DFT results

formula  case  method  remark  result
thermal ALD of CoSi2 on Si-terminated CoSi2(111) from CoCp(CO)2, then SiCl4, then H2  doses: 10 Pa for 2 s then 100 Pa for 10 s then 100 Pa for 10 s, with 5 s purges  a mean-field microkinetic model on r²SCAN+rVV10//rev-vdW-DF2 (worse than guessing on published processes)  this model missed its lab check; growth from the precursor alone may be false; the model has no sink for the precursor's carbon, so any that stays limits growth; no growth of CoSi2, with solid C favoured; that may be false, as this functional puts deposition too far uphill  net growth per cycle (GPC) of Co at 100 °C 0.00 atoms/nm²; net growth per cycle (GPC) of Si at 100 °C 0.00 atoms/nm²
thermal ALD cycle CoH(PF3)4 → purge → SiH4 → purge for CoSi on the Co/Si-terminated (100) surface of CoSi  doses: 10 Pa for 2 s then 100 Pa for 10 s, with 5 s purges  a mean-field microkinetic model on rev-vdW-DF2 (worse than guessing on published processes)  this model missed its lab check; growth from the precursor alone may be false; no growth of CoSi, with solid SiP favoured; that may be false, as this functional puts deposition too far uphill; not yet steady  net growth per cycle (GPC) of Co at 300 °C 0.00 atoms/nm²; net growth per cycle (GPC) of Si at 300 °C 0.00 atoms/nm²; net growth per cycle (GPC) of Co at 400 °C 0.00 atoms/nm²; net growth per cycle (GPC) of Si at 400 °C 0.0080 atoms/nm²